Calculated properties

compound & symmetry & method & ΔE_f [eV atom⁻¹] \\
\hline
Cs₂(HTe)(SeH) & Pm & r2SCAN+rVV10 & -0.75 \\